DFT results

Calculations on Ba₂CaWO₆ (No. 12) with DFT (r2SCAN) yield a shortest distance between two atoms of 1.932 Å.
Calculations on InBi3Te4 (I4/mmm) with DFT (r2SCAN) yield a volume of 33 Å³/atom.
With hybrid DFT (HSE06), we obtain for the (11-20) surface of BeHgS2 (R3m) (9.3 Å film) an ionization energy of 6.2 eV.
Calculations on Hf2InTe4 (P2/m) with vdW-DF3-opt2 yield a density of states within about 0.4 eV of the Fermi level of 0.454 states/eV per atom.
With hybrid DFT (HSE06), we obtain for Cs₂RuF₂I₂Br₂ (No. 69) (remark: doubtful: the cell and its end members may not have kept one structure) an energy of mixing from Cs2RuF2Br4 and Cs2RuF2I4 in the I4/mmm structure of 2.630 meV/atom.
Calculations on the (100) face of YNbSi (No. 129) (11.9-Å-thick slab) with SOGGA (remark: doubtful: it includes the strain energy of another functional's geometry) yield a surface energy of 2.0 J/m2.
Calculations on Y substituting for Sr in RaSrBr4 (R-3m) (1 in 4) with hybrid DFT (HSE06) yield a net spin moment of the cell of 1 μB and a largest spin moment on one atom of 0.660 μB.
Calculations on the (001) face of LaAlO₃ (No. 15) (11.3-Å-thick slab) with hybrid DFT (HSE06) yield an electron affinity of 1.1 eV.
Calculations on the neutral N interstitial in TiPdIn (No. 194) (36-atom supercell, elemental reference states) with MACE-MPA-0 (machine-learned potential) yield a defect formation energy of 0.0 eV.
Calculations on EuRhAl₄SiGe (No. 139) with DFT (PBEsol) yield an energy of formation of -0.6 eV/atom.
Calculations on Mg2Y2Rh4Sn3Si (Cm) with DFT (r2SCAN) yield a volume of 19 Å³/atom.
Calculations on the (110) face of Ta₅W₄Pd (No. 123) (9.1-Å-thick slab) with PET-MAD-S 1.6 (machine-learned potential) yield a surface energy of 2.8 J/m2.
Calculations on a sheet of TiBi (No. 129) (2L) with r2SCAN+D3(BJ) yield a density of states within about 0.2 eV of the Fermi level of 0.686 states/eV per atom.
With DFT (r2SCAN), we obtain for a sheet of CaZnAsCl an electron affinity of 3.7 eV.
Calculations on a neutral As-on-Sc antisite defect (next to 3 As and 3 Te) in Sc₈SiAs₃Te₄ (No. 166) (32-atom supercell, elemental reference states) with DFT (r2SCAN) yield a defect formation energy of 3.7 eV.
Calculations on a Mg-on-Tl substitution in TlGaO₂ (No. 46) (1 of 8 replaced) with DFT (r2SCAN) yield a lattice constant a of 5.771 Å, a lattice constant b of 8.069 Å, a lattice constant c of 5.334 Å, a mean distance from the doped site to its 3 nearest neighbours of 2.032 Å and a change in volume per atom of -1.119 %.
Calculations on the (100) face of Ca₂Pd₆Sb (No. 12) (9.5-Å-thick slab) with DFT (r2SCAN) yield a surface energy of 1.2 J/m2.
Calculations on the (101) face of AuAgIn₄ (No. 123) (3.8-Å-thick slab) with DFT (LDA) (remark: doubtful) yield a work function of 4.2 eV.
Calculations on a sheet of ScSe₂ (No. 2) (2L) with rVV10 yield a cleavage energy of 0.4 J/m2.
With DFT (PBEsol), we obtain for a (100) film of ZrMnPt₂ (roughly 8 angstroms thick) a density of states within about 0.2 eV of the Fermi level of 0.882 states/eV per atom, a spin polarisation near the Fermi level of -19.60 % and a largest spin moment on one atom of 3.891 μB.
Calculations on a neutral In-on-P antisite defect (site 7 of 7) in In₅Al₃P₇Sb (No. 6) (32-atom supercell, elemental reference states) with PET-OMat-S (machine-learned potential) yield a defect formation energy of 2.4 eV.
Calculations on Fe₆Ga₂B (No. 189) with DFT (LDA) (remark: doubtful: it includes the strain energy of another functional's geometry) yield an energy of formation of -0.2 eV/atom.
Calculations on a neutral Zn-on-Ga antisite defect (next to 2 N) in Zn₃Ga₂Si₃N₈ (No. 35) (32 atoms/cell) with vdW-DF-C09 (remark: doubtful) yield a net spin moment of the cell of 0.000 μB and a largest spin moment on one atom of 0.000 μB.
With DFT (LDA), we obtain for the (110) face of Co₄ZnGa₃ (No. 123) (10.0-Å-thick slab) a work function of 5.1 eV.
With PET-MAD-S 1.6 (machine-learned potential), we obtain for a neutral Cs vacancy in Cs₂NaNbOF₅ (No. 107) (30-atom supercell, elemental reference states) a defect formation energy of 1.5 eV.
Calculations on a Sc-on-Al substitution (site 1 of 2) in D022 VAl₃ (1 of 27 replaced) with HSEsol (remark: doubtful: the average over energy may be far from the value at the Fermi level itself, and can even change the other way) yield a density of states within about 0.4 eV of the Fermi level of 0.188 states/eV per atom.
With hybrid DFT (HSE06), we obtain for IrNi7GeSi7 (Pm) a density of states within about 0.4 eV of the Fermi level of 0.194 states/eV per atom.
Calculations on a neutral Pt vacancy (site 2 of 4) in Mg₂Pt₉Sb (No. 123) (24-atom supercell, elemental reference states) with r2SCAN+SOC yield a defect formation energy of 1.4 eV.
With DFT (PBEsol), we obtain for Ta5NbRh2 (P-4m2) a density of states within about 0.4 eV of the Fermi level of 0.710 states/eV per atom.
With rev-vdW-DF2, we obtain for PbSnS₂ (No. 156) a density of states within about 0.4 eV of the Fermi level of 0.044 states/eV per atom.
With DFT (r2SCAN), we obtain for the neutral H interstitial in YLuGe₂O₇ (No. 5) (33 atoms/cell) a theoretical widest gap near the Fermi level of 4.144 eV and a theoretical gap between filled and empty levels of 0.000 eV.
With sX-LDA, we obtain for the (001) face of BaSi₂ (No. 212) (5.0-Å-thick slab) (remark: doubtful: the k-mesh, or the interpolation on it, may be too coarse) a work function of 3.2 eV.